Computed values

According to r²SCAN+rVV10, GeSeS (P2₁/c) (for T = 300 K) has a median heat-carrier speed in the least thermally conductive direction of 0.97 km s⁻¹ and a median phonon lifetime (heat-carrying modes, minimum-κ direction) of 19 ps.
At the r²SCAN+U level, MnNbO₄ (C2/m) (for T = 300 K) shows a median heat-carrier speed in the least thermally conductive direction of 2.0 km s⁻¹ and a median phonon lifetime (heat-carrying modes, minimum-κ direction) of 10 ps.
At the r²SCAN+U level, SrVMoO6 (P1) (at 600 K) shows a median speed of heat-carrying phonons along the highest-κ direction of 2.3 km s⁻¹ and a median lifetime of heat-carrying phonons along the direction of highest thermal conductivity of 2.5 ps.
At the r2SCAN level, Nb3S4 (P63/m) (at 600 K) shows a median heat-carrier speed in the least thermally conductive direction of 2.1 km s⁻¹ and a median phonon lifetime (heat-carrying modes, minimum-κ direction) of 9.5 ps.
At the r2SCAN level, NaLiNb₂Se₄ (P-3m1) (for T = 600 K) shows a median heat-carrier speed in the least thermally conductive direction of 0.99 km s⁻¹ and a median phonon lifetime (heat-carrying modes, minimum-κ direction) of 4.8 ps.
According to r²SCAN+rVV10, FrZnI₃ (Cmc2₁) (for T = 300 K) has a median speed of heat-carrying phonons along the highest-κ direction of 0.79 km s⁻¹ and a median lifetime of heat-carrying phonons along the direction of highest thermal conductivity of 3.9 ps.
According to r²SCAN+rVV10, CsTbCdSe3 (Cmcm) (at 300 K) has a median speed of heat-carrying phonons along the highest-κ direction of 1.2 km s⁻¹ and a median lifetime of heat-carrying phonons along the direction of highest thermal conductivity of 9.3 ps.
At the r²SCAN+U level, MnPO4 (C2/c) (at 600 K) shows a median heat-carrier speed in the least thermally conductive direction of 1.9 km s⁻¹ and a median phonon lifetime (heat-carrying modes, minimum-κ direction) of 2.2 ps.
According to r²SCAN+U, CoAuO2 (P63/mmc) (at 600 K) has a median speed of heat-carrying phonons along the highest-κ direction of 3.4 km s⁻¹ and a median lifetime of heat-carrying phonons along the direction of highest thermal conductivity of 7.1 ps.
At the r2SCAN level, Ag₂CdO₄ (I4₁/amd) (for T = 300 K) shows a median heat-carrier speed in the least thermally conductive direction of 1.3 km s⁻¹ and a median phonon lifetime (heat-carrying modes, minimum-κ direction) of 49 ps.
At the r²SCAN+rVV10 level, BaSrZnP₂ (Cmc2₁) (for T = 300 K) shows a median speed of heat-carrying phonons along the highest-κ direction of 2.0 km s⁻¹ and a median lifetime of heat-carrying phonons along the direction of highest thermal conductivity of 9.0 ps.
According to r²SCAN+rVV10, Ba₂MnScTe₅ (Cmc2₁) (for T = 300 K) has a median speed of heat-carrying phonons along the highest-κ direction of 1.1 km s⁻¹ and a median lifetime of heat-carrying phonons along the direction of highest thermal conductivity of 10 ps.